Calculations on the In vacancy (VIn) in bixbyite indium oxide (space group Ia3̄) (charge -2, spin 1/2, on the In site with 6 O at a mean 2.19 Å, about C1 symmetry, nucleus: In with 6 O at 2.13 to 2.23 Å, 4.71 Å from the atom with the most spin) with HSE06 (remark: this charge is never the stable one; the isotropic part lacks core polarization) yield a principal ¹¹⁵In hyperfine value (smallest in size) of -17.5 MHz, a principal ¹¹⁵In hyperfine value (middle in size) of -20.4 MHz and a principal ¹¹⁵In hyperfine value (largest in size) of -20.6 MHz.